{"formula": "ScHgRbF6", "sg": "P312", "xc": "PBEsol", "Voigt–Reuss–Hill shear modulus [GPa]": 9.26, "Hill Young's modulus EH [GPa]": 24.84, "elastic stiffness constant C11 [GPa]": 55.92, "elastic stiffness constant C12 [GPa]": 37.91, "elastic stiffness constant C13 [GPa]": 16.86}
{"formula": "Tl2CaCl4", "sg": "C2/m", "xc": "SevenNet-l3i5 (machine-learned potential)", "Voigt–Reuss–Hill shear modulus [GPa]": 6.42, "Hill Young's modulus EH [GPa]": 16.48, "VRH Poisson's ratio": 0.284, "aggregate compressional wave velocity VP [km s⁻¹]": 2.203, "polycrystalline transverse sound velocity [km s⁻¹]": 1.210, "Debye temperature from elastic constants [K]": 126.6}
{"formula": "Ga2Al4P3As3", "sg": "Pmm2", "xc": "PET-OMAD-S+D3(BJ) (machine-learned potential)", "Voigt–Reuss–Hill shear modulus [GPa]": 39.24, "Hill Young's modulus EH [GPa]": 100.9, "VRH Poisson's ratio": 0.286, "empirical-model Hv [GPa]": 5.925, "aggregate compressional wave velocity VP [km s⁻¹]": 5.929, "polycrystalline transverse sound velocity [km s⁻¹]": 3.244}
{"formula": "NbHf3C2N2", "sg": "Cmmm", "xc": "PET-OMat-S (machine-learned potential)", "Voigt–Reuss–Hill shear modulus [GPa]": 170.5, "Hill Young's modulus EH [GPa]": 418.2, "VRH Poisson's ratio": 0.226, "aggregate compressional wave velocity VP [km s⁻¹]": 6.367, "polycrystalline transverse sound velocity [km s⁻¹]": 3.788, "Debye temperature from elastic constants [K]": 547.2}
{"formula": "Cd2Sb2O7", "sg": "C2/m", "xc": "SevenNet-0 (machine-learned potential)", "Voigt–Reuss–Hill shear modulus [GPa]": 21.37, "Hill Young's modulus EH [GPa]": 58.55, "VRH Poisson's ratio": 0.370, "aggregate compressional wave velocity VP [km s⁻¹]": 4.397, "polycrystalline transverse sound velocity [km s⁻¹]": 1.998, "Debye temperature from elastic constants [K]": 264.1}
{"formula": "AlGaNP", "sg": "R3m", "xc": "PBEsol", "Voigt–Reuss–Hill shear modulus [GPa]": 50.84, "Hill Young's modulus EH [GPa]": 132.1, "elastic stiffness constant C11 [GPa]": 170.1, "elastic stiffness constant C12 [GPa]": 73.56, "elastic stiffness constant C13 [GPa]": 62.73, "elastic stiffness constant C33 [GPa]": 257.4}
{"formula": "AgZnScSe3", "sg": "Cm", "xc": "PBEsol", "Voigt–Reuss–Hill shear modulus [GPa]": 7.78, "Hill Young's modulus EH [GPa]": 22.35, "VRH Poisson's ratio": 0.435, "aggregate compressional wave velocity VP [km s⁻¹]": 3.687, "polycrystalline transverse sound velocity [km s⁻¹]": 1.248}
{"formula": "GaLiS2", "sg": "P-4m2", "xc": "PBEsol", "Voigt–Reuss–Hill shear modulus [GPa]": 21.85, "Hill Young's modulus EH [GPa]": 57.31, "elastic stiffness constant C11 [GPa]": 112.6, "elastic stiffness constant C12 [GPa]": 14.76, "elastic stiffness constant C13 [GPa]": 34.53}
{"formula": "CuMoZr2", "sg": "Fm-3m", "xc": "PET-OMAD-S (machine-learned potential)", "Voigt–Reuss–Hill shear modulus [GPa]": 49.29, "Hill Young's modulus EH [GPa]": 132.5, "elastic stiffness constant C11 [GPa]": 189.9, "elastic stiffness constant C12 [GPa]": 117.1, "elastic stiffness constant C44 [GPa]": 60.39, "VRH Poisson's ratio": 0.344}
{"formula": "SnAg2CoTe4", "sg": "I-42m", "xc": "SevenNet-l3i5 (machine-learned potential)", "remark": "not the ground state", "Voigt–Reuss–Hill shear modulus [GPa]": 7.52, "Hill Young's modulus EH [GPa]": 21.24, "elastic stiffness constant C11 [GPa]": 45.89, "elastic stiffness constant C12 [GPa]": 36.57, "elastic stiffness constant C13 [GPa]": 37.42, "elastic stiffness constant C33 [GPa]": 50.73}
{"formula": "Ni2W", "sg": "Cmcm", "xc": "SevenNet-0 (machine-learned potential)", "Voigt–Reuss–Hill shear modulus [GPa]": 59.36, "Hill Young's modulus EH [GPa]": 165.4, "VRH Poisson's ratio": 0.393, "aggregate compressional wave velocity VP [km s⁻¹]": 5.004, "polycrystalline transverse sound velocity [km s⁻¹]": 2.102, "Debye temperature from elastic constants [K]": 305.7}
{"formula": "Ru2TaZr", "sg": "Fm-3m", "xc": "MACE-MPA-0 (machine-learned potential)", "Voigt–Reuss–Hill shear modulus [GPa]": 37.39, "Hill Young's modulus EH [GPa]": 105.2, "elastic stiffness constant C11 [GPa]": 228.2, "elastic stiffness constant C12 [GPa]": 168.3, "elastic stiffness constant C44 [GPa]": 43.38, "VRH Poisson's ratio": 0.407}
{"formula": "Tl3IBr2", "sg": "Immm", "xc": "SevenNet-l3i5 (machine-learned potential)", "Voigt–Reuss–Hill shear modulus [GPa]": 4.68, "Hill Young's modulus EH [GPa]": 13.00, "VRH Poisson's ratio": 0.387, "aggregate compressional wave velocity VP [km s⁻¹]": 2.038, "polycrystalline transverse sound velocity [km s⁻¹]": 0.874, "Debye temperature from elastic constants [K]": 85.55}
{"formula": "SnCdPbMgTe4", "sg": "P2/m", "xc": "PBEsol", "Voigt–Reuss–Hill shear modulus [GPa]": 22.09, "Hill Young's modulus EH [GPa]": 57.62, "maximum zone-centre phonon frequency ω_max of the modelled cell [cm^-1]": 178.4, "E_mix (ref. Pb2CdSnTe4 and Mg2CdSnTe4, both P2/m) [meV/atom]": 6.898, "VRH Poisson's ratio": 0.304, "aggregate compressional wave velocity VP [km s⁻¹]": 3.381}
{"formula": "Ag4Pd2Y", "sg": "I4/mmm", "xc": "PET-OMAD-S (machine-learned potential)", "Voigt–Reuss–Hill shear modulus [GPa]": 30.74, "Hill Young's modulus EH [GPa]": 84.97, "elastic stiffness constant C11 [GPa]": 150.9, "elastic stiffness constant C12 [GPa]": 129.4, "elastic stiffness constant C13 [GPa]": 79.72, "elastic stiffness constant C33 [GPa]": 202.6}
{"formula": "Sr2MgCrO6", "sg": "I4/m", "xc": "r2SCAN", "Voigt–Reuss–Hill shear modulus [GPa]": 76.94, "Hill Young's modulus EH [GPa]": 196.6, "VRH Poisson's ratio": 0.278, "aggregate compressional wave velocity VP [km s⁻¹]": 7.053, "polycrystalline transverse sound velocity [km s⁻¹]": 3.912}
{"formula": "ordered Ir2PdIn0.5Ga2.5", "sg": "I4/mmm", "xc": "PET-OMAD-S (machine-learned potential)", "Voigt–Reuss–Hill shear modulus [GPa]": 52.31, "Hill Young's modulus EH [GPa]": 143.1, "maximum zone-centre phonon frequency ω_max of the modelled cell [cm^-1]": 213.5, "E_mix (ref. Ir2PdGa3 and Ir2PdIn3, both P4/mmm) [meV/atom]": 23.84, "VRH Poisson's ratio": 0.368, "aggregate compressional wave velocity VP [km s⁻¹]": 4.261}
{"formula": "KB3S5", "sg": "P1", "xc": "PBEsol", "Voigt–Reuss–Hill shear modulus [GPa]": 9.89, "Hill Young's modulus EH [GPa]": 25.94, "VRH Poisson's ratio": 0.311, "aggregate compressional wave velocity VP [km s⁻¹]": 4.145, "polycrystalline transverse sound velocity [km s⁻¹]": 2.172}
{"formula": "NiHf2S4", "sg": "Cm", "xc": "N12", "Voigt–Reuss–Hill shear modulus [GPa]": 45.81, "Hill Young's modulus EH [GPa]": 115.5, "VRH Poisson's ratio": 0.260, "aggregate compressional wave velocity VP [km s⁻¹]": 4.451, "polycrystalline transverse sound velocity [km s⁻¹]": 2.535, "Debye temperature from elastic constants [K]": 319.5}
{"formula": "MgCuF4", "sg": "P21/c", "xc": "PBEsol", "Voigt–Reuss–Hill shear modulus [GPa]": 39.09, "Hill Young's modulus EH [GPa]": 102.9, "maximum local spin moment [μB]": 0.736, "VRH Poisson's ratio": 0.316, "aggregate compressional wave velocity VP [km s⁻¹]": 5.984, "polycrystalline transverse sound velocity [km s⁻¹]": 3.105}
{"formula": "Te4Sb3AsCl4", "sg": "Cm", "xc": "PET-MAD-S 1.6+D3(BJ) (machine-learned potential)", "Voigt–Reuss–Hill shear modulus [GPa]": 6.22, "Hill Young's modulus EH [GPa]": 16.46, "VRH Poisson's ratio": 0.322}
{"formula": "In2GeO", "sg": "R-3m", "xc": "MACE-MPA-0 (machine-learned potential)", "Voigt–Reuss–Hill shear modulus [GPa]": 13.69, "Hill Young's modulus EH [GPa]": 37.91, "elastic stiffness constant C11 [GPa]": 92.87, "elastic stiffness constant C12 [GPa]": 54.28, "elastic stiffness constant C13 [GPa]": 38.15, "elastic stiffness constant C33 [GPa]": 63.77}
{"formula": "Cd2HgZn3Se6", "sg": "P3m1", "xc": "Stillinger-Weber (force field)", "Voigt–Reuss–Hill shear modulus [GPa]": 27.23, "Hill Young's modulus EH [GPa]": 70.92, "elastic stiffness constant C11 [GPa]": 108.1, "elastic stiffness constant C12 [GPa]": 44.69, "elastic stiffness constant C13 [GPa]": 36.01, "elastic stiffness constant C33 [GPa]": 91.82}
{"formula": "NbScO4", "sg": "F-43m", "xc": "vdW-DF3-opt1", "Voigt–Reuss–Hill shear modulus [GPa]": 11.55, "Hill Young's modulus EH [GPa]": 32.99, "elastic stiffness constant C11 [GPa]": 87.46, "elastic stiffness constant C12 [GPa]": 71.79, "elastic stiffness constant C44 [GPa]": 14.98}
{"formula": "ordered Mg0.25Zn0.75S0.25Te0.75", "sg": "Amm2", "xc": "PET-OMat-S (machine-learned potential)", "Voigt–Reuss–Hill shear modulus [GPa]": 17.90, "Hill Young's modulus EH [GPa]": 47.03, "VRH Poisson's ratio": 0.314, "aggregate compressional wave velocity VP [km s⁻¹]": 3.765, "polycrystalline transverse sound velocity [km s⁻¹]": 1.962, "Debye temperature from elastic constants [K]": 214.3}
{"formula": "HfTe2", "sg": "P-3m1", "xc": "PET-OMAD-S (machine-learned potential)", "Voigt–Reuss–Hill shear modulus [GPa]": 20.31, "Hill Young's modulus EH [GPa]": 48.81, "elastic stiffness constant C11 [GPa]": 73.09, "elastic stiffness constant C12 [GPa]": 14.58, "elastic stiffness constant C13 [GPa]": 12.21, "elastic stiffness constant C33 [GPa]": 35.60}
{"formula": "RuLiF6", "sg": "P312", "xc": "PBEsol", "Voigt–Reuss–Hill shear modulus [GPa]": 15.68, "Hill Young's modulus EH [GPa]": 39.43, "elastic stiffness constant C11 [GPa]": 46.66, "elastic stiffness constant C12 [GPa]": 15.41, "elastic stiffness constant C13 [GPa]": 14.78, "elastic stiffness constant C33 [GPa]": 61.76}
{"formula": "ordered CuInS0.5TeSe0.5", "sg": "P1", "xc": "PET-MAD-S 1.6 (machine-learned potential)", "Voigt–Reuss–Hill shear modulus [GPa]": 21.23, "Hill Young's modulus EH [GPa]": 56.38, "maximum zone-centre phonon frequency ω_max of the modelled cell [cm^-1]": 281.9, "E_mix (ref. Cu2In2SSe3 and Cu2In2STe3, both C2) [meV/atom]": 3.127, "VRH Poisson's ratio": 0.328, "aggregate compressional wave velocity VP [km s⁻¹]": 3.812}
{"formula": "ordered Ba0.5Ca0.5F", "sg": "R-3m", "xc": "SevenNet-l3i5+D3(BJ) (machine-learned potential)", "Voigt–Reuss–Hill shear modulus [GPa]": 6.43, "Hill Young's modulus EH [GPa]": 18.13, "elastic stiffness constant C11 [GPa]": 49.23, "elastic stiffness constant C12 [GPa]": 38.13, "elastic stiffness constant C13 [GPa]": 23.13, "elastic stiffness constant C33 [GPa]": 43.09}
{"formula": "Au2ThCs2Te4", "sg": "C2/m", "xc": "PET-MAD-S 1.6 (machine-learned potential)", "Voigt–Reuss–Hill shear modulus [GPa]": 8.29, "Hill Young's modulus EH [GPa]": 21.59, "VRH Poisson's ratio": 0.302, "aggregate compressional wave velocity VP [km s⁻¹]": 2.107, "polycrystalline transverse sound velocity [km s⁻¹]": 1.122, "Debye temperature from elastic constants [K]": 109.8}
{"formula": "HgBaSbH", "sg": "P4/nmm", "xc": "PET-MAD-S 1.6 (machine-learned potential)", "Voigt–Reuss–Hill shear modulus [GPa]": 16.73, "Hill Young's modulus EH [GPa]": 42.93, "elastic stiffness constant C11 [GPa]": 60.84, "elastic stiffness constant C12 [GPa]": 21.83, "elastic stiffness constant C13 [GPa]": 24.86, "elastic stiffness constant C33 [GPa]": 38.50}
{"formula": "PdSrO3", "sg": "P6_3mc", "xc": "PET-MAD-S 1.6 (machine-learned potential)", "Voigt–Reuss–Hill shear modulus [GPa]": 26.26, "Hill Young's modulus EH [GPa]": 70.57, "elastic stiffness constant C11 [GPa]": 128.9, "elastic stiffness constant C12 [GPa]": 36.35, "elastic stiffness constant C13 [GPa]": 28.87, "elastic stiffness constant C33 [GPa]": 257.4}